DFT results

Compound  Case  Method  Remark  Result
formation of cyclo[C(CH)CCCHCH]* and H* from cyclo[C(CH)CCHCHCH]* on the Si termination of IrSi(011) (lattice constants b < a < c)  -  harmonic transition-state theory on r2SCAN+rVV10//rev-vdW-DF2  the same calculation in rev-vdW-DF2 missed its lab check on barriers  base-10 logarithm of the forward reaction rate constant in s⁻¹ at 200 °C -0.2; base-10 logarithm of the forward reaction rate constant in s⁻¹ at 300 °C 2.1; base-10 logarithm of the forward reaction rate constant in s⁻¹ at 400 °C 3.7; log10 of the reverse rate coefficient in s⁻¹ per surface site at 300 °C, for unit coverages of the reacting species 2.0
elementary step CH₃NHCH* + * → CH₃NHC* + H* on Ir(111)  -  harmonic transition-state theory on r2SCAN+rVV10//rev-vdW-DF2  the same calculation in rev-vdW-DF2 missed its lab check on barriers  base-10 logarithm of the forward reaction rate constant in s⁻¹ at 200 °C 7.2; base-10 logarithm of the forward reaction rate constant in s⁻¹ at 300 °C 8.3; base-10 logarithm of the forward reaction rate constant in s⁻¹ at 400 °C 9.1; log10 of the reverse rate coefficient in s⁻¹ per surface site at 300 °C, for unit coverages of the reacting species 2.8
Cu(acac)2* + H* → Cu(acac)* + Hacac* on Cu(111)  Hacac: acetylacetone (enol), acac: acetylacetonate  harmonic transition-state theory on RPBE//rev-vdW-DF2  the saddle is only one stage's, and another may be higher; DFT didn't follow the whole path  log10 of the site-normalized forward rate constant in s⁻¹ at unit coverages, 200 °C 5.1; log10 of the site-normalized forward rate constant in s⁻¹ at unit coverages, 300 °C 6.4; log10 of the site-normalized forward rate constant in s⁻¹ at unit coverages, 400 °C 7.4; log10 of the reverse rate coefficient in s⁻¹ per surface site at 300 °C, for unit coverages of the reacting species -2.0
elementary step CH₃C(O)₂CHC(CH)O* + * → CH₃C(O)₂CHC(C)O* + H* on Ru(10-11)  -  harmonic transition-state theory on RPBE//rev-vdW-DF2  -  base-10 logarithm of the forward reaction rate constant in s⁻¹ at 200 °C 9.5; base-10 logarithm of the forward reaction rate constant in s⁻¹ at 300 °C 10.2; base-10 logarithm of the forward reaction rate constant in s⁻¹ at 400 °C 10.7; log10 of the reverse rate coefficient in s⁻¹ per surface site at 300 °C, for unit coverages of the reacting species 4.8
the reaction AlF2* → AlF* + F* on Mo(110)  -  harmonic transition-state theory on optB88-vdW//rev-vdW-DF2  the same calculation in rev-vdW-DF2 missed its lab check on barriers  base-10 logarithm of the forward reaction rate constant in s⁻¹ at 200 °C 7.5; base-10 logarithm of the forward reaction rate constant in s⁻¹ at 300 °C 8.4; base-10 logarithm of the forward reaction rate constant in s⁻¹ at 400 °C 9.0; log10 of the reverse rate coefficient in s⁻¹ per surface site at 300 °C, for unit coverages of the reacting species 9.9
the reaction CH3CH2CH3* → CH3CH2CH2* + H* on Si-terminated TiSi(210) (axes b < c < a)  -  harmonic transition-state theory on RPBE//rev-vdW-DF2  the reactant is unbound in this method, so this means little  base-10 logarithm of the forward reaction rate constant in s⁻¹ at 200 °C -1.0; base-10 logarithm of the forward reaction rate constant in s⁻¹ at 300 °C 1.2; base-10 logarithm of the forward reaction rate constant in s⁻¹ at 400 °C 2.8
elementary step Ru(C₂H₅)F₄(ads) + H(ads) → RuF₄(ads) + C₂H₆(ads) on the Al-terminated (100) surface of RuAl  -  harmonic transition-state theory on optB88-vdW//rev-vdW-DF2  the same calculation in rev-vdW-DF2 missed its lab check on barriers; the saddle is only one stage's, and another may be higher; a much lower path may exist; DFT didn't follow the whole path  log10 of the site-normalized forward rate constant in s⁻¹ at unit coverages, 200 °C -2.8; log10 of the site-normalized forward rate constant in s⁻¹ at unit coverages, 300 °C -0.1; log10 of the site-normalized forward rate constant in s⁻¹ at unit coverages, 400 °C 1.8; log10 of the reverse rate coefficient in s⁻¹ per surface site at 300 °C, for unit coverages of the reacting species -3.0
reaction SiN(CH3)2* + H* → HN(CH3)2* + Si* on Mo/Si-terminated tetragonal MoSi2(110)  -  harmonic transition-state theory on optB88-vdW//rev-vdW-DF2  the same calculation in rev-vdW-DF2 missed its lab check on barriers  log10 of the site-normalized forward rate constant in s⁻¹ at unit coverages, 200 °C -2.1; log10 of the site-normalized forward rate constant in s⁻¹ at unit coverages, 300 °C 0.5; log10 of the site-normalized forward rate constant in s⁻¹ at unit coverages, 400 °C 2.4; log10 of the reverse rate coefficient in s⁻¹ per surface site at 300 °C, for unit coverages of the reacting species -0.7
reaction Rh(C2H4)2(Cp)* → Rh(cyclo[CCHCHCHCH])(C2H4)2* + H* on Rh(111) precovered with 12.7 H per nm²  A = 1.57 nm²  harmonic transition-state theory on r2SCAN+rVV10//rev-vdW-DF2  the same calculation in rev-vdW-DF2 missed its lab check on clean surfaces' barriers; the slab's lower magnetic state isn't used; may be too fast, as any rise to the separated fragments isn't counted  base-10 logarithm of the forward reaction rate constant in s⁻¹ at 200 °C 8.7; base-10 logarithm of the forward reaction rate constant in s⁻¹ at 300 °C 9.4; base-10 logarithm of the forward reaction rate constant in s⁻¹ at 400 °C 9.8
the reaction SiH2I2* → SiHI2* + H* on Si-terminated MnP-type RhSi(011) (axes b < a < c)  -  harmonic transition-state theory on optB88-vdW//rev-vdW-DF2  the same calculation in rev-vdW-DF2 missed its lab check on barriers; it probably has a faster way to split; the saddle is mainly another motion than the bond's breaking  base-10 logarithm of the forward reaction rate constant in s⁻¹ at 200 °C 11.7; base-10 logarithm of the forward reaction rate constant in s⁻¹ at 300 °C 11.9; base-10 logarithm of the forward reaction rate constant in s⁻¹ at 400 °C 11.9; log10 of the reverse rate coefficient in s⁻¹ per surface site at 300 °C, for unit coverages of the reacting species 0.9; log10 of the reactive sticking coefficient at 300 °C 0.0
reaction NH* + O* → OH* + N* on N-terminated ε-TaN(10-11)  -  harmonic transition-state theory on RPBE//rev-vdW-DF2  a much lower path may exist  log10 of the site-normalized forward rate constant in s⁻¹ at unit coverages, 200 °C -8.6; log10 of the site-normalized forward rate constant in s⁻¹ at unit coverages, 300 °C -4.9; log10 of the site-normalized forward rate constant in s⁻¹ at unit coverages, 400 °C -2.2; log10 of the reverse rate coefficient in s⁻¹ per surface site at 300 °C, for unit coverages of the reacting species 4.4
the reaction Ti(NH3)Br* → TiBr* + NH3* on N/Ti-terminated TiN(100)  -  harmonic transition-state theory on optB88-vdW//rev-vdW-DF2  the same calculation in rev-vdW-DF2 missed its lab check on barriers  base-10 logarithm of the forward reaction rate constant in s⁻¹ at 200 °C 6.9; base-10 logarithm of the forward reaction rate constant in s⁻¹ at 300 °C 7.9; base-10 logarithm of the forward reaction rate constant in s⁻¹ at 400 °C 8.6
Al-to-Ta transfer of CH₃CH(CH₂)CH₃ on Al-terminated Al₃Ta(110) (Al(CH₃CH(CH₂)CH₃)3Cl* + TaCl₄* → Al(CH₃CH(CH₂)CH₃)2Cl* + Ta(CH₃CH(CH₂)CH₃)Cl₄*)  -  harmonic transition-state theory on RPBE//rev-vdW-DF2  the program warned about an electronic state; the surface itself rearranges  log10 of the site-normalized forward rate constant in s⁻¹ at unit coverages, 200 °C -11.5; log10 of the site-normalized forward rate constant in s⁻¹ at unit coverages, 300 °C -7.5; log10 of the site-normalized forward rate constant in s⁻¹ at unit coverages, 400 °C -4.6
*Mo(NH₂)Br₂ → *Mo(HBr)(NH)Br on β-Mo₂N(001) (Mo/N termination)  -  harmonic transition-state theory on r2SCAN+rVV10//rev-vdW-DF2  the same calculation in rev-vdW-DF2 missed its lab check on barriers; only an estimate, as no saddle converged  base-10 logarithm of the forward reaction rate constant in s⁻¹ at 200 °C -10.0; base-10 logarithm of the forward reaction rate constant in s⁻¹ at 300 °C -5.8; base-10 logarithm of the forward reaction rate constant in s⁻¹ at 400 °C -2.9
the reaction CH3N(CH)CH3* → N(CH3)2* + CH* on Al/Ni-terminated NiAl(110)  -  harmonic transition-state theory on r2SCAN+rVV10//rev-vdW-DF2  the same calculation in rev-vdW-DF2 missed its lab check on barriers  base-10 logarithm of the forward reaction rate constant in s⁻¹ at 200 °C 4.5; base-10 logarithm of the forward reaction rate constant in s⁻¹ at 300 °C 6.2; base-10 logarithm of the forward reaction rate constant in s⁻¹ at 400 °C 7.3; log10 of the reverse rate coefficient in s⁻¹ per surface site at 300 °C, for unit coverages of the reacting species 4.8
conversion of surface-bound Sc(C5H5)2Cl and AlCl₂ into surface-bound Sc(C5H5)2 and AlCl₃ on the Al₃Sc(111) slab with mixed Al/Sc termination  -  harmonic transition-state theory on RPBE//rev-vdW-DF2  -  log10 of the site-normalized forward rate constant in s⁻¹ at unit coverages, 200 °C 5.6; log10 of the site-normalized forward rate constant in s⁻¹ at unit coverages, 300 °C 6.8; log10 of the site-normalized forward rate constant in s⁻¹ at unit coverages, 400 °C 7.7; log10 of the reverse rate coefficient in s⁻¹ per surface site at 300 °C, for unit coverages of the reacting species 12.8
reaction SiOCH(CH2N(CH3)2)(CH3)* → dmap* + Si* on Ni-terminated δ-Ni2Si(100) (axes b < a < c)  dmap: 1-dimethylamino-2-propoxide  harmonic transition-state theory on r2SCAN+rVV10//rev-vdW-DF2  the same calculation in rev-vdW-DF2 missed its lab check on barriers; the saddle has no imaginary mode on a rigid slab  base-10 logarithm of the forward reaction rate constant in s⁻¹ at 200 °C 0.2; base-10 logarithm of the forward reaction rate constant in s⁻¹ at 300 °C 2.4; base-10 logarithm of the forward reaction rate constant in s⁻¹ at 400 °C 3.9
Al(CH₃)₃I* + Cu* -> Al(CH₃)₂I* + Cu(CH₃)* step on the Al-terminated θ-CuAl₂(001) slab  -  harmonic transition-state theory on optB88-vdW//rev-vdW-DF2  the same calculation in rev-vdW-DF2 missed its lab check on barriers; the surface itself rearranges; only an estimate, as no saddle converged  log10 of the site-normalized forward rate constant in s⁻¹ at unit coverages, 200 °C 3.0; log10 of the site-normalized forward rate constant in s⁻¹ at unit coverages, 300 °C 4.8; log10 of the site-normalized forward rate constant in s⁻¹ at unit coverages, 400 °C 6.1
the reaction CoI* → Co* + I* on Si-terminated CoSi2(111)  -  harmonic transition-state theory on RPBE//rev-vdW-DF2  -  base-10 logarithm of the forward reaction rate constant in s⁻¹ at 200 °C 7.9; base-10 logarithm of the forward reaction rate constant in s⁻¹ at 300 °C 8.6; base-10 logarithm of the forward reaction rate constant in s⁻¹ at 400 °C 9.1; log10 of the reverse rate coefficient in s⁻¹ per surface site at 300 °C, for unit coverages of the reacting species 8.6
elementary step CHNH₂* + * → NH₂* + CH* on Si-terminated Mo₃Si(110)  -  harmonic transition-state theory on optB88-vdW//rev-vdW-DF2  the same calculation in rev-vdW-DF2 missed its lab check on barriers  base-10 logarithm of the forward reaction rate constant in s⁻¹ at 200 °C 3.9; base-10 logarithm of the forward reaction rate constant in s⁻¹ at 300 °C 5.7; base-10 logarithm of the forward reaction rate constant in s⁻¹ at 400 °C 6.9; log10 of the reverse rate coefficient in s⁻¹ per surface site at 300 °C, for unit coverages of the reacting species 1.0
the reaction CO2* → CO* + O* on Al-terminated γ-TiAl(110)  -  harmonic transition-state theory on r2SCAN+rVV10//rev-vdW-DF2  the same calculation in rev-vdW-DF2 missed its lab check on barriers; the slab's lower magnetic state isn't used  base-10 logarithm of the forward reaction rate constant in s⁻¹ at 200 °C 12.7; base-10 logarithm of the forward reaction rate constant in s⁻¹ at 300 °C 12.8; base-10 logarithm of the forward reaction rate constant in s⁻¹ at 400 °C 12.9; log10 of the reverse rate coefficient in s⁻¹ per surface site at 300 °C, for unit coverages of the reacting species -3.3; log10 of the reactive sticking coefficient at 300 °C 0.0
elementary step TaBr₃* + * → TaBr₂* + Br* on TaSi₂(10-12) with Si termination  -  harmonic transition-state theory on optB88-vdW//rev-vdW-DF2  the same calculation in rev-vdW-DF2 missed its lab check on barriers; the surface itself rearranges  base-10 logarithm of the forward reaction rate constant in s⁻¹ at 200 °C 9.4; base-10 logarithm of the forward reaction rate constant in s⁻¹ at 300 °C 9.9; base-10 logarithm of the forward reaction rate constant in s⁻¹ at 400 °C 10.4
reaction CoCp(CO)2* + O* → Co(cyclo[CCHCHCHCH])(CO)2* + OH* on Co(0001)  -  harmonic transition-state theory on RPBE//rev-vdW-DF2  -  log10 of the site-normalized forward rate constant in s⁻¹ at unit coverages, 200 °C -0.7; log10 of the site-normalized forward rate constant in s⁻¹ at unit coverages, 300 °C 1.7; log10 of the site-normalized forward rate constant in s⁻¹ at unit coverages, 400 °C 3.4; log10 of the reverse rate coefficient in s⁻¹ per surface site at 300 °C, for unit coverages of the reacting species 6.8
the reaction HCHO* → HCO* + H* on Si-terminated NiSi2(111)  -  harmonic transition-state theory on r2SCAN+rVV10//rev-vdW-DF2  the same calculation in rev-vdW-DF2 missed its lab check on barriers  base-10 logarithm of the forward reaction rate constant in s⁻¹ at 200 °C -0.2; base-10 logarithm of the forward reaction rate constant in s⁻¹ at 300 °C 2.1; base-10 logarithm of the forward reaction rate constant in s⁻¹ at 400 °C 3.7; log10 of the reverse rate coefficient in s⁻¹ per surface site at 300 °C, for unit coverages of the reacting species 5.7; log10 of the reactive sticking coefficient at 300 °C -1.6